Computed values

compound & case & theory & remark & Zn 2p3/2 BE (vs. E_vac of the adsorbate-free surface, one-point calibration to experiment) [eV] \\
\hline
OH-terminated amorphous InGaZnO4 (6.9 OH nm⁻²) & surface Zn atom (bonded to 3 O, and to O of the adsorbate; 1.0 Å below the adsorbate-free surface's top heavy atom) beside the adsorbed product of the step O-Mg(C5H5)* + H2O → O-Mg(OH)* + CpH (earlier: MgCp2 binds at O-H and loses Cp as CpH), surface coverage 0.86 nm⁻² & r2SCAN ΔSCF on r2SCAN+rVV10 geometries & its lab check passed, but had no case like this; one small patch, and a learned potential made the glass; the surface is metastable, as it has a lower form; its calibration, in a metal, may not carry over; the product may have lower forms & 1025.75 \\